{"formula": "amorphous In-Ga-Zn oxide (In:Ga:Zn = 3:2:1)", "case": "O atom (bonded to 2 In and 2 Ga; 2.49 Å from the defect) at an O vacancy holding one H (charge +1; as H on metal; the missing O was bonded to 1 In, 1 Ga and 1 Zn; nearest metals Ga at 1.8 Å, In at 2.1 Å, Zn at 2.3 Å, Ga at 3.1 Å and In at 3.7 Å)", "xc": "HSE06 on r2SCAN geometries", "remark": "such values missed their lab check; a learned potential made the glass; the sign means little, as η is near 1", "¹⁷O quadrupole coupling C_Q (eQV_zz/h) [MHz]": -2.73}
{"formula": "amorphous InGaO_x (In/Ga = 2/1)", "case": "O atom (neighbours In at 2.05 Å (which has 5 O), In at 2.06 Å (5 O), In at 2.16 Å (6 O); 2.6 Å from the defect) at an O vacancy (charge +2; the missing O was bonded to 4 In; nearest metals In at 2.3 Å, In at 2.4 Å, In at 2.5 Å, In at 2.8 Å and In at 3.0 Å), spectral broadening 1 eV, measured ZnO peak used as the energy calibration standard", "xc": "r2SCAN with a full core hole", "remark": "not checked against measurements; a learned potential made the glass", "O K-edge absorption intensity at the top of peak 1 of 4 (as a cross section) [Mb]": 0.96, "oxygen K-edge photoabsorption cross section at peak 2 of 4 [Mb]": 0.58, "photoabsorption cross-section σ at the 3rd of 4 O K-edge peaks [Mb]": 0.62, "O K-edge XAS peak cross-section (peak 4 of 4) [Mb]": 0.42}
{"formula": "amorphous mixed oxide of indium, gallium and zinc in the atomic proportions 2:1:2", "case": "O atom (bonded to 2 In, 1 Ga and 1 Zn; to 1 In, 1 Ga and 1 Zn without the defect; 2.75 Å from the defect) at interstitial H (charge -1; as H on metal; nearest metals In at 1.8 Å, In at 2.0 Å, Zn at 2.4 Å, Zn at 2.7 Å and In at 3.2 Å)", "xc": "r2SCAN", "remark": "such values missed their lab check; a learned potential made the glass; usually not the lowest form at this charge", "¹⁷O quadrupole coupling C_Q (eQV_zz/h) [MHz]": 1.93, "EFG asymmetry parameter η": 0.41}
{"formula": "CuAl2", "sg": "I4/mcm", "case": "Sb migration by the vacancy mechanism, on Al's site, paired with a vacancy of Al", "xc": "optB86b-vdW on r2SCAN geometries", "remark": "the same calculation in r2SCAN missed its lab check; an upper bound", "diffusion activation energy at constant vacancy concentration [eV]": 0.41}
{"formula": "baddeleyite-type hafnium oxide", "case": "H–vacancy defect pair (H_i–V_O), O sublattice position coordinated by 3 Hf atoms, mean separation 2.08 Å, total spin magnetization 0 μB (charge state +1), 1 μB (charge state 0)", "xc": "DD-r2SCAN", "remark": "one charge is never the lowest (negative U); such values missed their lab check", "optical ionization energy (vertical) for electron detrapping from charge 0 [eV]": 1.81}
{"formula": "SnO2 with an amorphous structure", "case": "one H2 molecule, min.-energy site, 1 cell, d(center–nearest atom) = 1.91 Å in pristine glass, min. contact d(H···O) = 1.84 Å", "xc": "PBE0-D3(BJ) on r2SCAN+rVV10 geometries", "remark": "not checked against measurements; a learned potential made the glass; for the intact gas, which may also react with the glass", "incorporation energy relative to the isolated gas species (negative if bound) [eV]": 0.47}
{"formula": "Hf(NH3)Cl(a) → Hf(NH3)(a) + Cl(a) on HfN(100)-Hf/N", "xc": "harmonic transition-state theory on rev-vdW-DF2", "remark": "this method missed its lab check on barriers", "log10 kf(200 °C) in s⁻¹": 5.1, "log10 kf(300 °C) in s⁻¹": 6.3, "log10 kf(400 °C) in s⁻¹": 7.2}
{"formula": "GaN(10-10) slab with each top Ga terminated by a single NH2 and each top N by a single H", "case": "O atom (in O2; bonded to O, and to Ga of the surface; accepting an H bond from N) of reacted O3 (split into H2NO (with NH2 from the slab, with no bond to the surface) and O2 (on Ga)), at a coverage of 1.01/nm²", "xc": "r2SCAN ΔSCF on r2SCAN+rVV10 geometries", "remark": "its lab check passed, but had no case like this; other products may be lower", "O 1s binding energy (referenced to the vacuum level of the adsorbate-free surface, calibrated to one measured line) [eV]": 536.15}
{"formula": "cubic Y2O3", "sg": "Ia-3", "case": "N on O's site next to N on O's site, charge +2, spin 1, about C2 symmetry, nucleus: O with 4 Y at 2.22 to 2.35 Å, 3.03 Å from the atom with the most spin, mean of 2 alike", "xc": "r2SCAN on HSE06 geometries", "remark": "in a test radical the isotropic part was over 25% off the all-electron value", "¹⁷O isotropic hyperfine coupling constant [MHz]": 0.76, "electron–nuclear dipolar coupling constant T for ¹⁷O (A∥ = A_iso + 2T) [MHz]": -0.13}
{"formula": "O diffusion along the coincidence interface of Cu(111) with Ta-terminated trigonal Ta2N(0001)", "case": "13:9 heterointerface supercell, azimuthal angle 13.9°, misfit strain of -1.2% and -1.2% accommodated in Ta2N", "xc": "r2SCAN", "remark": "this method missed its lab check; an idealized interface", "Em of interstitial O along [-101] [eV]": 1.47, "Em of interstitial O along [1-21] [eV]": 1.47}
{"formula": "ruthenium (Ru)", "sg": "P6_3/mmc", "case": "shear plane (11-20), shear direction [0001], remaining stresses zero", "xc": "RPBE", "shear stress based on instantaneous area at a shear strain γ of 1.4% [GPa]": 2.50, "shear stress based on instantaneous area at a shear strain γ of 3.5% [GPa]": 6.17, "shear stress based on instantaneous area at a shear strain γ of 7% [GPa]": 11.8, "shear stress based on instantaneous area at a shear strain γ of 10.5% [GPa]": 16.0}
{"formula": "Si(100)-(2×1), with one H on each dimer atom", "case": "reaction Si-H* + VOCl3 → Si-VOCl2* + HCl (ligand exchange on a hydrogen-ended surface), 1.18 nm² cell", "xc": "rev-vdW-DF2//r2SCAN+rVV10", "remark": "not checked against measurements; includes a rearrangement after desorption", "overall reaction barrier, maximum energy rise from any state to a subsequent state, including product desorption [eV]": 1.35}
{"formula": "bare Ta(110)", "case": "ordered monolayer of the carboxylic acid C7HF5O2 (R-COOH → RCOO* + ½ H2, R = pentafluorophenyl)", "xc": "optB88-vdW on rev-vdW-DF2 geometries", "remark": "this kind of calculation missed its lab check; at one density or more, a carboxylate has bent over, and binds through its carbon too", "SAM packing density with the lowest energy per adsorbate (3.26 vs 3.72 vs 4.35) [molecules/nm²]": 3.26}
{"formula": "hydroxylated h-La2O3(0001) with 10.0 OH nm⁻²", "case": "O atom (in C5H7O2; bonded to C, and to 2 La of the surface) of reacted acetylacetone (enol) (split into C5H7O2 (on La) and H (on O)), at a coverage of 0.83/nm²", "xc": "PBEsol ΔSCF on r2SCAN+rVV10 geometries", "remark": "its lab check passed, but had no case like this; one of several forms of this termination; the surface is metastable, as it has a lower form; the substrate's O line converged slowly; other products may be lower; a little less sure, as it converged slowly", "O 1s binding energy shift relative to the substrate peak [eV]": 3.01}
{"formula": "amorphous mixed oxide of indium, gallium and zinc in the atomic proportions 2:3:1", "case": "Ga atom (bonded to 5 O at 1.90 to 2.06 Å), no defects, quench #6", "xc": "HSE06 on r2SCAN geometries", "remark": "such values missed their lab check; a learned potential made the glass", "gallium-71 quadrupolar coupling C_Q [MHz]": 13.0}
{"formula": "cleavage of CH2CCHC(CH2)O* into CH2CCHCCH2* and O* on Al/Cu-terminated η2-CuAl(001) (setting with b shortest and a longest)", "xc": "r2SCAN+rVV10//rev-vdW-DF2", "remark": "the same calculation in rev-vdW-DF2 missed its lab check; a much lower path may exist", "forward activation barrier from the adsorbed reactant [eV]": 1.63}